Calculated properties

PBE+D3 gives a neutral magnesium vacancy (V_Mg) in perovskite potassium magnesium fluoride (40-atom cell) a net spin magnetic moment per cell of 1.996 μ_B and a max. atomic spin moment ms of 0.216 μ_B. PBEsol predicts that the (100) surface plane of Ga2NAs (space group No. 31) (7.1 Å film) has an electron affinity of 4.0 eV. TPSS gives the (100) surface plane of ordered Hf0.5Ti0.5O2 (space group No. 31) (5.8 Å film) (remark: doubtful: it includes the strain energy of another functional's geometry) an E_surf of 0.4 J/m2. PET-MAD-S 1.6 (machine-learned potential) gives ordered GeS0.4Te0.6 (space group No. 8) a frequency of the lowest Γ-point optical mode (negative values denote imaginary frequencies) of 39.58 cm-1. rev-vdW-DF2 gives the (0001) surface plane of beta-silicon nitride (4.4 Å film) (remark: doubtful: it includes the strain energy of another functional's geometry) an E_surf of 3.1 J/m2. Experiment gives Si3N4 (phase not stated) a mean surface energy of 1.8 J/m² (clean powder surface). PBE predicts that the (110) surface plane of gallium antimonide-I (6.6 Å film) has an electron affinity of 4.5 eV. In the lab, the (110) surface of GaSb (F-43m) shows an electron affinity of 4.06 eV (single crystal, (110) face, photoelectric threshold minus gap). HSE06@PBE predicts that a neutral Se-on-Te antisite in Cd2SeTe (space group P3m1) (36-atom cell) has a theoretical width of the largest electronic gap close to EF of 0.931 eV and a theoretical highest occupied to lowest unoccupied eigenvalue gap of 0.931 eV. PBEsol gives Cd2AsBr (space group No. 156) (remark: without LO-TO splitting) a highest-frequency Γ mode without LO–TO splitting of 151 cm-1.